Computed values

A Zn atom (neighbours O at 2.03, 2.06, 2.09, 2.10 and 2.18 Å; nearest metal Zn at 2.82 Å) in amorphous InGaZnO4 (cooled at 3 K/ps) (defect-free, quenched sample 8) was studied in HSE06 ΔSCF on r2SCAN geometries (remark: not checked against measurements; a learned potential made the glass), where its Zn 2p core-level shift (CLS) from the mean Zn binding energy in the pristine film equals -0.27 eV.
Within HSE06 ΔSCF on r2SCAN geometries, an oxygen divacancy (V_O–V_O) in wurtzite ZnO (#186) (charge +2, atom: Zn with 2 O at 1.95 to 1.96 Å and 3 Zn at 2.63 to 2.74 Å, 1.5 Å from the defect) (remark: such values missed their lab check, which had only other elements) is found to have a ΔE_B(Zn 2p) relative to the perfect crystal of 1.90 eV.
Within LAK ΔSCF on r2SCAN geometries, a Zn atom (neighbours O at 1.93, 1.96, 2.16 and 2.30 Å; H at 1.65 Å; nearest metal Zn at 2.95 Å; 1.65 Å from the defect) at an O vacancy holding two H (charge +2; as one H on metal and a hydroxyl; the missing O was bonded to 1 In and 3 Zn; nearest metals Zn at 1.8 Å, In at 2.0 Å, Zn at 2.4 Å, Zn at 2.4 Å and In at 3.6 Å) in amorphous oxide with a metal composition of In:Ga:Zn = 5:1:6 (remark: not checked against measurements; a learned potential made the glass; includes a lasting rearrangement of the glass; without the cell's charged background, about 0.2 eV higher per unit of positive charge) is found to have a Zn 2p core-level shift (CLS) from the mean Zn binding energy in the pristine film of 0.10 eV.
Within LAK ΔSCF on r2SCAN geometries, a metal with a share of the trapped electrons at an O vacancy (charge 0) in amorphous oxide with a metal composition of In:Ga:Zn = 2:1:2 (remark: not checked against measurements; a learned potential made the glass; some sites may ionize in a larger cell) is found to have a site-averaged Zn 2p CLS (7 Zn sites, site BE minus mean Zn BE in the defect-free film) of 0.03 eV, a lowest Zn 2p binding energy shift among 7 Zn sites with respect to the Zn average in the defect-free film of -0.27 eV, a highest Zn 2p core-level shift among 7 Zn sites, relative to the mean Zn 2p binding energy of the defect-free film of 0.31 eV and a dispersion (1 s.d.) of zinc 2p core-level shifts among the 7 such sites occupied by zinc of 0.23 eV.
A Zn atom (neighbours O at 1.89, 1.97, 2.00 and 2.01 Å; nearest metal In at 2.94 Å) in amorphous oxide with a metal composition of In:Ga:Zn = 1:3:2 (defect-free, quenched sample 1) was studied in LAK ΔSCF on r2SCAN geometries (remark: not checked against measurements; a learned potential made the glass), where its Zn 2p core-level shift (CLS) from the mean Zn binding energy in the pristine film equals -0.27 eV.
Within r2SCAN ΔSCF, a Zn atom (neighbours O at 1.95, 2.00, 2.01 and 2.05 Å; nearest metal In at 3.00 Å) in non-crystalline In-Zn oxide of metal composition In:Zn = 1:1 (defect-free, quenched sample 2) (remark: not checked against measurements; a learned potential made the glass) is found to have a Zn 2p core-level shift (CLS) from the mean Zn binding energy in the pristine film of 0.32 eV.
Within r2SCAN ΔSCF, a Zn atom (neighbours O at 1.84, 1.89 and 1.96 Å; nearest metal Ga at 3.03 Å) in amorphous In-Ga-Zn oxide (In:Ga:Zn = 2:1:1) (defect-free, quenched sample 6) (remark: not checked against measurements; a learned potential made the glass) is found to have a Zn 2p core-level shift (CLS) from the mean Zn binding energy in the pristine film of 0.45 eV.
Within r2SCAN ΔSCF, a Zn atom (neighbours O at 1.99, 2.00, 2.04 and 2.06 Å; nearest metal Zn at 3.05 Å; 3.54 Å from the defect) at interstitial H (charge +1; as a hydroxyl; nearest metals Zn at 2.5 Å, In at 2.6 Å, Ga at 2.6 Å, In at 3.3 Å and Ga at 3.4 Å) in amorphous oxide with a metal composition of In:Ga:Zn = 4:2:3 (remark: not checked against measurements; a learned potential made the glass; includes a lasting rearrangement of the glass; without the cell's charged background, about 0.2 eV higher per unit of positive charge) is found to have a Zn 2p core-level shift (CLS) from the mean Zn binding energy in the pristine film of 0.24 eV.
A Zn atom (neighbours O at 1.86, 1.91 and 1.91 Å; nearest metal Zn at 2.80 Å; 2.41 Å from the defect) at an O vacancy (charge +2; the missing O was bonded to 4 Zn; nearest metals Zn at 1.9 Å, Zn at 2.4 Å, Zn at 2.7 Å, Zn at 2.8 Å and Ga at 3.1 Å) in non-crystalline Ga-Zn oxide of metal composition Ga:Zn = 1:5 was studied in HSE06 ΔSCF on r2SCAN geometries (remark: not checked against measurements; a learned potential made the glass; includes a lasting rearrangement of the glass; without the cell's charged background, about 0.2 eV higher per unit of positive charge), where its Zn 2p core-level shift (CLS) from the mean Zn binding energy in the pristine film equals 0.97 eV.
The metal atom (of those within 4 Å) whose 1s level changes most at an O vacancy (charge +2) in amorphous In-Ga-Zn oxide (In:Ga:Zn = 3:1:1) was studied in r2SCAN ΔSCF (remark: not checked against measurements; a learned potential made the glass; without the cell's charged background, about 0.2 eV higher per unit of positive charge; some sites include a lasting rearrangement of the glass), where its site-averaged Zn 2p CLS (5 Zn sites, site BE minus mean Zn BE in the defect-free film) equals 0.64 eV, its lowest Zn 2p binding energy shift among 5 Zn sites with respect to the Zn average in the defect-free film equals 0.41 eV and its highest Zn 2p core-level shift among 5 Zn sites, relative to the mean Zn 2p binding energy of the defect-free film equals 0.99 eV.
A Zn atom (neighbours O at 1.90, 1.93, 1.93 and 2.01 Å; nearest metal In at 2.96 Å) in amorphous oxide with a metal composition of In:Ga:Zn = 10:1:1 (defect-free, quenched sample 1) was studied in r2SCAN ΔSCF (remark: not checked against measurements; a learned potential made the glass), where its Zn 2p core-level shift (CLS) from the mean Zn binding energy in the pristine film equals -0.22 eV.
A Zn atom (neighbours O at 1.92, 1.98 and 2.02 Å; H at 1.60 Å; nearest metal In at 2.85 Å; 1.6 Å from the defect) at interstitial H (charge -1; as H on metal; nearest metals Zn at 1.6 Å, In at 2.3 Å, In at 2.5 Å, Zn at 2.8 Å and In at 3.1 Å) in non-crystalline In-Zn oxide of metal composition In:Zn = 1:2 was studied in HSE06 ΔSCF on r2SCAN geometries (remark: not checked against measurements; a learned potential made the glass; the structure isn't a minimum in HSE06; usually not the lowest form at this charge; includes a lasting rearrangement of the glass; without the cell's charged background, about 0.2 eV higher per unit of positive charge), where its Zn 2p core-level shift (CLS) from the mean Zn binding energy in the pristine film equals 0.25 eV.
Within LAK ΔSCF on r2SCAN geometries, a Zn atom (neighbours O at 1.97, 2.02 and 2.07 Å; H at 1.66 Å; nearest metal Zn at 2.60 Å; 1.66 Å from the defect) at interstitial H (charge -1; as H on metal; nearest metals Zn at 1.7 Å, Zn at 1.7 Å, Zn at 2.9 Å, In at 2.9 Å and Zn at 3.1 Å) in non-crystalline In-Zn oxide of metal composition In:Zn = 1:3 (remark: not checked against measurements; a learned potential made the glass; usually not the lowest form at this charge; without the cell's charged background, about 0.2 eV higher per unit of positive charge) is found to have a Zn 2p core-level shift (CLS) from the mean Zn binding energy in the pristine film of 0.27 eV.
Within HSE06 ΔSCF on r2SCAN geometries, a Zn atom (neighbours O at 1.95, 1.96, 2.02 and 2.05 Å; nearest metal In at 3.05 Å) in amorphous In-Ga-Zn oxide (In:Ga:Zn = 2:2:1) (defect-free, quenched sample 8) (remark: not checked against measurements; a learned potential made the glass) is found to have a Zn 2p core-level shift (CLS) from the mean Zn binding energy in the pristine film of 0.44 eV.